DFT results

Crystal & Space group & System & Method & Remark & Result \\
\hline
CaGeO$_{2}$S & No. 99 & - & LDA & doubtful: it includes the strain energy of another functional's geometry & formation energy -2.1 eV/atom \\
cassiterite (SnO$_{2}$) & - & -3.6% biaxial strain parallel to (100), zero out-of-plane strain & r2SCAN & - & lowest optical phonon at the zone centre (negative if imaginary) 120.5 cm⁻¹ \\
NbAu$_{2}$ & No. 63 & - & PBEsol & - & bulk modulus 199 GPa \\
ordered AlP$_{0.5}$As$_{0.375}$Sb$_{0.125}$ & No. 156 & -2.25% axial strain along [11-20] at fixed cross-section & r2SCAN & - & energy relative to the unstrained cell 5.301 meV/atom; uniaxial stress, positive in tension -3.425 GPa \\